Computed values

Compound & Space group & Case & Functional & Remark & Result \\
\hline
VBSe$_{3}$ & R-3 & absolute temperature 600 K & r2SCAN+rVV10 & - & median speed of heat-carrying phonons along the highest-κ direction 2.2 km s⁻¹; median τ of heat-carrying phonons along the κ$_{max}$ direction 5.1 ps \\
BaCd$_{2}$ & Imma & - & DFT (r2SCAN) & - & ħω_p,a 3.2 eV; b-axis plasma energy 2.5 eV; Drude plasma energy ħω_p in the c direction 2.7 eV \\
ordered Mg$_{0.5}$Hg$_{0.5}$SnP$_{2}$ & I-4 & mobile electrons & r2SCAN with spin–orbit coupling & - & Seebeck coefficient at 900 K and a carrier concentration of 1e+18 cm⁻³ -374 uV/K; Seebeck coefficient at 900 K and a carrier concentration of 1e+19 cm⁻³ -203 uV/K; Seebeck coefficient at 900 K and a carrier concentration of 1e+20 cm⁻³ -132 uV/K \\
ordered Cs$_{0.5}$Rb$_{1.5}$Se & Pmc2$_{1}$ & absolute temperature 300 K & r2SCAN+rVV10 & - & 50% quantile of the κ$_{L}$-weighted phonon frequency distribution 25 cm⁻¹; 90% quantile of the κ$_{L}$-weighted phonon frequency distribution 87 cm⁻¹ \\
Rb$_{2}$Sn(IO$_{3}$)$_{6}$ & R-3 & - & DFT (r2SCAN) & - & rms atomic displacement of rubidium per Cartesian direction at 298 K 0.130 Å; rms atomic displacement of tin per Cartesian direction at 298 K 0.090 Å; rms atomic displacement of iodine per Cartesian direction at 298 K 0.096 Å; rms atomic displacement of oxygen per Cartesian direction at 298 K 0.130 Å \\
TiGeO$_{4}$ & Cmmm & mobile electrons & HSE06 with spin–orbit coupling & - & Seebeck coefficient at 300 K and a carrier concentration of 1e+18 cm⁻³ -439 uV/K; Seebeck coefficient at 300 K and a carrier concentration of 1e+19 cm⁻³ -246 uV/K; Seebeck coefficient at 300 K and a carrier concentration of 1e+20 cm⁻³ -90 uV/K; Seebeck coefficient at 300 K and a carrier concentration of 1e+21 cm⁻³ -30 uV/K \\
Sr2ScTaO6 & C2/m & - & DFT (r2SCAN) & has imaginary modes & maximum imaginary frequency in the phonon spectrum (given as negative) -53 cm⁻¹; ω$_{max}$ 840 cm⁻¹ \\
α-MoO3 & Pnma & - & r2SCAN and r2SCAN+rVV10 & - & highest polar LO phonon frequency 1061 cm⁻¹ \\
zinc-blende MgSe & F-43m & - & r2SCAN+rVV10 and r2SCAN & - & stiffness coefficient c$_{11}$ 63.6 GPa; stiffness coefficient c$_{12}$ 44.6 GPa; stiffness coefficient c$_{44}$ 25.7 GPa \\
BaGaF$_{5}$ & P2$_{1}$2$_{1}$2$_{1}$ & holes & r2SCAN with spin–orbit coupling & The holes are so heavy that they may hop rather than move in bands, which the calculation assumes & Seebeck coefficient at 600 K and a carrier concentration of 1e+18 cm⁻³ 879 uV/K; Seebeck coefficient at 600 K and a carrier concentration of 1e+19 cm⁻³ 680 uV/K; Seebeck coefficient at 600 K and a carrier concentration of 1e+20 cm⁻³ 482 uV/K; Seebeck coefficient at 600 K and a carrier concentration of 1e+21 cm⁻³ 284 uV/K \\
ordered ZnSnSb$_{1.5}$As$_{0.5}$ & C2 & absolute temperature 600 K & r2SCAN+rVV10 & - & 50% quantile of the κ$_{L}$-weighted phonon frequency distribution 32 cm⁻¹; 90% quantile of the κ$_{L}$-weighted phonon frequency distribution 79 cm⁻¹ \\
SrAl$_{4}$O$_{7}$ & C2/c & - & DFT (r2SCAN) & - & strongest IR peak position 757 cm⁻¹; infrared intensity I$_{IR}$ of the strongest IR-active phonon 1288 km/mol; total IR intensity 7529 km/mol; highest polar LO phonon frequency 1016 cm⁻¹ \\
Na$_{2}$LiAlF$_{6}$ & P2$_{1}$/c & mobile electrons & HSE06 with spin–orbit coupling & - & Seebeck coefficient at 600 K and a carrier concentration of 1e+18 cm⁻³ -514 uV/K; Seebeck coefficient at 600 K and a carrier concentration of 1e+19 cm⁻³ -318 uV/K; Seebeck coefficient at 600 K and a carrier concentration of 1e+20 cm⁻³ -139 uV/K \\
PdCrSbO6 & P42nm & - & r2SCAN+U & - & convex hull distance ΔE$_{hull}$ 7 meV per atom; theoretical density 6.47 g/cm3; formation enthalpy with spin-orbit coupling -1.504 eV atom⁻¹ \\
CdGeAsP & Cc & holes & r2SCAN with spin–orbit coupling & The undoped crystal's own electrons and holes change the coefficient by 10 μV/K or more up to 10¹⁸ per cm³ at 900 K, and the second set's often at heavier doping and lower temperature too. Those values hang on the gap, and on giving electrons and holes the same relaxation time. r2SCAN usually makes a gap too narrow. HSE06 gives these bands a gap of 1.06 eV & (PF/τ)_max (300 K) 9.1 ×10¹⁰ W/(m K² s); (PF/τ)_max (600 K) 31 ×10¹⁰ W/(m K² s); (PF/τ)_max (900 K) 54 ×10¹⁰ W/(m K² s) \\
ordered Mg$_{0.8}$Zn$_{0.2}$Se & R3m & holes & r2SCAN with spin–orbit coupling & - & (PF/τ)_max (300 K) 2.7 ×10¹⁰ W/(m K² s); (PF/τ)_max (600 K) 8.5 ×10¹⁰ W/(m K² s); (PF/τ)_max (900 K) 20 ×10¹⁰ W/(m K² s) \\
pyroxene CaCoGe$_{2}$O$_{6}$ & - & - & hybrid DFT (HSE06) & - & electronic part of the relative permittivity (ε$_{el}$) 3.37; real part of the refractive index 1.84; optical birefringence 0.040; R (below E$_{g}$) 0.087; high-frequency polarizability α$_{∞}$ 12.6 Å³ per formula unit \\
SrAlON & Pca21 & at 300 K & DFT (r2SCAN) & - & cubic anharmonic force as a percentage of the harmonic force at classical thermal displacements 15; four-phonon percentage of the total scattering rate of heat-carrying phonons 9; 100 × κ$_{C}$/(κ$_{P}$ + κ$_{C}$) 11 \\
PdP$_{2}$O$_{6}$ & C2/c & holes & r2SCAN with spin–orbit coupling & The holes are so heavy that they may hop rather than move in bands, which the calculation assumes & Seebeck coefficient at 300 K and a carrier concentration of 1e+18 cm⁻³ 814 uV/K; Seebeck coefficient at 300 K and a carrier concentration of 1e+19 cm⁻³ 616 uV/K; Seebeck coefficient at 300 K and a carrier concentration of 1e+20 cm⁻³ 417 uV/K; Seebeck coefficient at 300 K and a carrier concentration of 1e+21 cm⁻³ 215 uV/K \\
Ca3P4 & Fdd2 & - & HSE06 with spin–orbit coupling & - & intrinsic thermopower at 900 K with a scattering rate proportional to the density of states -676 uV/K \\
Ca11Si4O18S & I4/mmm & - & DFT (r2SCAN) & - & largest linear electro-optic coefficient 0.00 pm/V; maximum electro-optic figure of merit n³r 0.00 pm/V; maximum n³r/ε with ε along the applied field 0.00 pm/V \\
Ba$_{2}$HBr$_{2}$F & P-4m2 & - & r2SCAN+rVV10 & - & ω$_{max}$ 896 cm⁻¹; frequency of the uppermost LO branch as q → 0 896 cm⁻¹; average phonon wavenumber 236 cm⁻¹; Debye characteristic temperature from the first moment of the phonon spectrum 452 K; widest phononic band gap 502 cm⁻¹; phonon zero-point energy E$_{ZP}$ 43.9 meV per atom \\
LaBiO2Se & P21/m & at 300 K & DFT (r2SCAN) & - & median speed of heat-carrying phonons along the highest-κ direction 1.5 km s⁻¹; median τ of heat-carrying phonons along the κ$_{max}$ direction 5.9 ps \\
BaSr4Te5 & I4/mmm & - & r2SCAN+rVV10 & - & rms atomic displacement of barium per Cartesian direction at 0 K 0.040 Å; rms atomic displacement of strontium per Cartesian direction at 0 K 0.046 Å; rms atomic displacement of tellurium per Cartesian direction at 0 K 0.042 Å \\